Calculated properties

Q: What does HSE06 on r2SCAN+rVV10 geometries give for a vacuum-separated HfO₂ (100) slab containing 6 cation planes and constructed from the antipolar orthorhombic structure (space group Pbca) (indexed on a 10.0 × 5.2 × 5.0 Å cell, with 1 × (O replaced by NH) on each face per 26 Å² cell) (remark: not checked against measurements; sensitive to the arrangement of H; the k-mesh can miss a band edge)?
A: The electron affinity (from the bulk band edge, mean of both faces) is 1.77 eV.

Task: estimate the one-shot HSE06 on r2SCAN+rVV10 orbitals and geometries result for a free-standing (111) slab of polar orthorhombic (Pca21) ZrO₂ with 3 cation layers (polar axis c, 1×2 cell, with 1 × (O²⁻ added on the positive face and O²⁻ taken off on the negative face) per 92 Å² cell) (remark: not checked against measurements; the k-mesh can miss a band edge).
Answer: electron affinity (from the bulk band edge, polarization's positive face) 2.37 eV and electron affinity (from the bulk band edge, polarization's negative face) 2.25 eV